1. amorphous SiO2 surface bearing 4.1 OH groups per nm², reaction OH* + Hacac → acac* + H2O (Hacac = acetylacetone (enol)), 1.45 nm² cell, gas at 10 Pa: transition-state theory on HSE06-D3(BJ)//r²SCAN+rVV10 (remark: r2SCAN+rVV10 missed its lab check on sticking probabilities; a higher saddle may lie on the way; one patch of a glass that a learned potential made; the slab has a lower form) log10 of net reaction events per site per second at 150 °C, disregarding competing reactions -6.0, log10 of net reaction events per site per second at 250 °C, disregarding competing reactions -5.2, log10 of net reaction events per site per second at 350 °C, disregarding competing reactions -4.7, log10 of net reaction events per site per second at 450 °C, disregarding competing reactions -4.3
2. zincblende Si0.5Ge0.5, fluorine interstitial paired with the oxygen interstitial (F_i–O_i), an ordered alloy, charge -1, Cs symmetry, local vibrational mode: the 2nd highest of 7 found about its light atoms: HSE06 at r²SCAN's lattice (remark: the defect has a further local mode, which wasn't calculated) harmonic vibrational frequency (64-site supercell, single k-point) 562 cm^-1
3. amorphous Al2O3 surface bearing 7.2 OH groups per nm², reaction BuPO3H2 → O2P(OH)Bu* + H* (by O-H scission; BuPO3H2 = butylphosphonic acid), 1.11 nm² cell: r²SCAN+rVV10 (remark: one patch of a glass that a learned potential made; other bonds change too; the slab has a lower form) H–O separation at the saddle point for the bond that forms 1.27 angstrom, O–Al separation at the saddle point for the bond that forms 1.86 angstrom, d_TS(O–H) of the bond cleaved in the reaction 1.18 angstrom, lower bound on ν_imag of the transition state 524 cm^-1
4. gas-phase dissociative electron attachment e⁻ + Ge(OH)(dmap) → Ge(OH)⁻ + dmap, dmap: 1-dimethylamino-2-propoxo: r²SCAN-D4//ωB97X-D3(BJ) (remark: not checked against measurements) thermochemical reaction threshold ΔE(0 K) 3.40 eV
5. (0001) face of bare ruthenium, ordered monolayer of the thiol C12H26S (R-SH → RS* + ½ H2, R = dodecyl): optB88-vdW on rev-vdW-DF2 geometries (remark: not checked against measurements; a small difference, which magnifies errors) reaction energy ΔE_r per molecule inserted into the monolayer (from 3.97 to 4.54 molecules/nm², negative if downhill) -3.3 eV, reaction energy ΔE_r per molecule inserted into the monolayer (from 4.54 to 5.29 molecules/nm², negative if downhill) -2.7 eV
6. single antimony adatom on suspended monolayer MoSe2 (1H polytype) without defects: r²SCAN+rVV10 (remark: this method missed its lab check) adsorption energy at the most stable site, relative to the isolated atom (positive = bound) 0.29 eV, transition-state energy for penetration relative to the free atom 4.32 eV, formation energy at the most stable site, referenced to bulk Sb 2.51 eV, transition-state energy of through-layer migration, bulk antimony as reference 7.11 eV
7. single Ru atom on freestanding 1H-WS2 monolayer with one S vacancy in the top S layer, where it lands from above, in a periodic sheet of 80 atoms: HSE06+rVV10 on r²SCAN+rVV10 geometries HOMO energy referenced to vacuum at the atom-bearing face -5.79 eV, lowest unoccupied molecular orbital (LUMO) energy with respect to the vacuum on the atom's side of the sheet -3.74 eV
8. Pca2_1 ZrO2:(Al,Ge) with 6.25% Al and 3.12% Ge on the cation sublattice and 1.56% charge-compensating V_O on the O sublattice, stress-free, one quasi-random Zr29Al2GeO63 cell, uniform polarization reversal with oxygen crossing the cation planes, through Pbcm: r²SCAN+rVV10 (remark: this method missed its lab check; the polar phase is strongly distorted; real films switch at far lower fields) forward intrinsic coercive field (maximum-slope estimate from the switching path) 15.7 MV/cm, intrinsic coercive field from max. dE/dP along the path, backward switching 13.4 MV/cm
9. Si(110):H with one Si–H bond per top-layer atom, reaction Si-H* + SiH3Cl → Si-SiH2Cl* + H2, 1.25 nm² cell, gas at 10 Pa: transition-state theory on HSE06-D3(BJ)//r²SCAN+rVV10 (remark: r2SCAN+rVV10 missed its lab check on sticking probabilities; with estimated vibrations) log10 of net reaction events per site per second at 150 °C, disregarding competing reactions -20.8, log10 of net reaction events per site per second at 250 °C, disregarding competing reactions -16.6, log10 of net reaction events per site per second at 350 °C, disregarding competing reactions -13.7, log10 of net reaction events per site per second at 450 °C, disregarding competing reactions -11.6
10. Mg-substituted wurtzite ZnO (25% of all cation sites) with neighboring c-plane cation layers filled one by one, stress-free, Zn36Mg12O48 cell, uniform polarization reversal through the layered hexagonal structure: r²SCAN+rVV10 half the switched polarization along c 82.7 μC cm⁻², mean anion–cation relative displacement 1.206 angstrom, mean effective charge of an anion over its switching displacement -2.01 e
11. bixbyite diindium trioxide in Ia-3, indium-site vacancy (VIn), charge -2, spin 1/2, on the In site with 6 O at a mean 2.19 Å, about C1 symmetry, nucleus: In with 6 O at 2.09 to 2.28 Å, 4.91 Å from the atom with the most spin: r²SCAN on HSE06 geometries (remark: this charge is never the stable one) ¹¹⁵In nuclear quadrupole coupling constant -129 MHz, net spin within the atom's Voronoi cell -0.001 electrons
12. the aqueous cleavage of the Sb-O bond of Sb(OH)2-OSb(OH)2 (a cluster model of the native oxide of a III-V compound of Sb) by acid hydrolysis with H3O⁺, 3 further explicit waters, etchant at 1 mol/L, associative path: LC-ωPBE-D3(BJ)/SMD//B3LYP-D4 (remark: this method missed its lab check; probably too high, as the hydronium must stay beside the bond) ΔG of the product complex vs. separated reactants (25 °C) 24.4 kJ/mol
13. gas-phase oxidative-addition pathway from MoBr4 + NH3 to MoH(NH2)Br4: transition-state theory with Eckart tunneling on ωB97M-V//ωB97X-D3(BJ) (remark: this method missed its lab check on rates; needs a change of spin, so may be far slower; may be far slower at low pressure) common logarithm of the limiting high-pressure second-order rate constant in cm³/(molecule·s) at 100 °C via the singlet pathway -38.3, common logarithm of the limiting high-pressure second-order rate constant in cm³/(molecule·s) at 200 °C via the singlet pathway -33.1, common logarithm of the limiting high-pressure second-order rate constant in cm³/(molecule·s) at 300 °C via the singlet pathway -29.6, common logarithm of the limiting high-pressure second-order rate constant in cm³/(molecule·s) at 400 °C via the singlet pathway -27.0
14. gas-phase reaction Ta(NEt2)5 + H2S → Ta(NEt2)4(SH) + HNEt2: r²SCAN-D4//PBE0-D3(BJ) (remark: not checked against measurements; the barrier from the reactants' complex may be much higher) one-step activation enthalpy at 298 K relative to the separated reactants 23.8 kJ/mol
15. alpha-germanium(II) selenide in Pnma, aluminum interstitial (Al_i): DD-RSH-CAM (remark: this charge state isn't settled) nearest-neighbor Al-Se distance (charge state +3) 2.39 angstrom, nearest-neighbor Al-Se distance (charge state +1) 2.43 angstrom
16. bare silicon (001) wafer surface, 2×1 reconstructed, reaction Si2H6(g) → Si2H5* + H* (dissociative adsorption; Si2H5 goes to the Ga atom and H to the Si atom) at the two atoms of one dimer (bare Si and bare Ga), 2.36 nm² cell: HSE06-D3(BJ)//r²SCAN+rVV10 (remark: not checked against measurements; its electronic state is in doubt; one fragment hasn't reached its own site; other bonds change too) energy of the product relative to the separated reactants -0.86 eV